First-principles data

| crystal | case | functional | remark | result |
|---|---|---|---|---|
| rearranged form of amorphous SiO2 with F | one impact of a neutral 25 eV Ar atom, incident along the normal, aimed at a point 0.1 Å from the highest Si atom, on a line that passes 0.89 Å from F 0.8 Å above the top and 0.10 Å from Si 0.4 Å below the top, slab at 0 K | r2SCAN | not checked against measurements; one trajectory, not a mean; a learned potential made the glass | E_final − E_initial (relaxed slab + outgoing species at rest vs. untouched slab + free projectile) 3.40 eV |
| pristine amorphous Al₂O₃ surface | one impact of a neutral 50 eV Ar atom, perpendicular impact, aimed 0.83 Å laterally from an O atom lying 1.5 Å beneath the top and 1.21 Å from an Al atom 1.9 Å beneath the top, 0 K slab | RPBE on r2SCAN geometries | not checked against measurements; one trajectory, not a mean; a learned potential made the glass | net energy change after the Ar impact: relaxed slab with the Ar plus whatever left it at rest, minus pristine slab plus free Ar 4.75 eV |
| a-Si₃N₄ with F and NH after structural rearrangement | one impact of a neutral 50 eV Ar atom, incident at 55° from the normal, on a line that passes 0.90 Å from H 0.7 Å above the top and 0.89 Å from N at the top, slab at 0 K | r2SCAN | not checked against measurements; one trajectory, not a mean; a learned potential made the glass | E_final − E_initial (relaxed slab + outgoing species at rest vs. untouched slab + free projectile) 6.52 eV |
| fluorinated monoclinic HfO2(-111), with 18.3 F per nm² | one impact of a neutral 25 eV Kr atom, incident along the normal, on a line that passes 1.14 Å from F 1.0 Å above the top and 1.30 Å from Hf 0.5 Å below the top, slab at 0 K | RPBE on r2SCAN geometries | not checked against measurements; one trajectory, not a mean; too near zero to tell its sign | E_final − E_initial (relaxed slab + outgoing species at rest vs. untouched slab + free projectile) -0.21 eV |